When Ga2 H2 Yb1 [P-3m1, #164] is calculated with DFT (r2SCAN), the principal component of the electric field gradient at the gallium site is 6.24 ×10²¹ V/m², the Ga quadrupolar asymmetry parameter ηQ is 0.00, the unsigned quadrupole coupling constant (QCC) of Ga is 25.8 MHz, the highest pure quadrupole resonance frequency of gallium is 12.9 MHz, the principal component of the electric field gradient at the hydrogen site is 0.44 ×10²¹ V/m² and the H quadrupolar asymmetry parameter ηQ is 0.00. When SrAg5Al2 [Immm] is calculated with DFT (r2SCAN), the bare Drude plasma energy is 5.75 eV, the lowest unscreened intraband plasma energy over electric-field directions is 4.54 eV, the lowest plasmon energy ħω_pl is 7.97 eV, the plasmonic figure of merit −ε′/ε″ at 633 nm is 2.0, the fraction of incident sunlight absorbed by an opaque specimen is 22 % and the fraction of daylight transmitted by a 10-nm-thick film is 41 %. We ran r2SCAN+rVV10 on As2 Ge1 Sr1 [C2/c, #15] and found that its density of states effective mass for electrons is 0.64 mₑ, its effective DOS Nc (T = 300 K) is 1.3e+19 cm^-3, its CB1–CB2 separation is 0.00 eV, its effective mass of holes is 1.2 mₑ, its hole density-of-states effective mass is 2.3 mₑ and its valence-band effective DOS at 300 K is 9e+19 cm^-3. We ran r2SCAN shifted to the HSE06 gap on Be1 O6 Si2 Zn1 [Ibam, #72] and found that its optical absorption edge at 1 μm⁻¹ (direct transitions only) is 6.85 eV, its calculated optical absorption onset relative to Eg is 0.84 eV, its optical absorption edge at 10 μm⁻¹ (direct transitions only) is 7.92 eV, its 589 nm absorption coefficient due to k-conserving transitions is 0.00 per μm and its limiting efficiency of a 0.5-micrometre-thick solar cell based on the direct absorption spectrum is 0.0 %.